We ran G0W0@ωB97X-D3(BJ)//ωB97X-D3(BJ) on gaseous PMe2(SiMe3) (name: dimethyl(trimethylsilyl)phosphine) and found that its ionization energy of occupied level 1, counted from the highest, degenerate levels grouped is 8.3 eV, its ionization energy of occupied level 2, counted from the highest, degenerate levels grouped is 10.1 eV, its ionization energy of occupied level 3, counted from the highest, degenerate levels grouped is 11.0 eV, its ionization energy of occupied level 4, counted from the highest, degenerate levels grouped is 11.8 eV, its ionization energy of occupied level 5, counted from the highest, degenerate levels grouped is 13.6 eV and its ionization energy of occupied level 6, counted from the highest, degenerate levels grouped is 14.0 eV.
We ran DFT-r2SCAN on an O atom (bonded to 1 In, 2 Ga and 1 Zn; to 2 Ga and 1 Zn without the defect; 3.52 Å from the defect) at an O vacancy holding two H (charge +2; as one H on metal and a hydroxyl; the missing O was bonded to 2 Ga and 1 Zn; nearest metals Ga at 1.8 Å, Ga at 1.9 Å, Zn at 2.6 Å, Ga at 2.9 Å and Ga at 3.7 Å) in amorphous indium gallium zinc oxide with an atomic ratio of In:Ga:Zn = 1:4:1 (remark: such values missed their lab check; a learned potential made the glass; the sign means little, as η is near 1) and found that its C_Q (e²qQ/h) of ¹⁷O is 4.03 MHz and its electric field gradient asymmetry parameter is 1.
We ran DFT-PBEsol on the band of the symmetric Si-O stretch of O bonded to C and Si (mixed with the Si-C stretch of CH2 bonded to C and Si; one mode per cell) at the reacting site after the step O-H* + Si(nPr)(OMe)3 → O-Si(nPr)(OMe)2* + MeOH on a-SiO₂ surface at a coverage of 4.1 OH/nm² (A_cell = 1.5 nm²) (remark: one small patch, and a learned potential made the glass; another conformer than in r2SCAN+rVV10; the product may have lower forms) and found that its average bond length for the stretching mode is 1.655 angstrom.
We ran RPBE on r2SCAN geometries on Sc diffusion via vacancies in Ni₃Si in Pm-3m, No. 221 (starting from Sc_Ni + V_Ni, lowest-energy pair with Sc moved to the Si site) (remark: the same calculation in r2SCAN missed its lab check; an upper bound) and found that its activation energy of diffusion at a fixed vacancy concentration is 0.63 eV.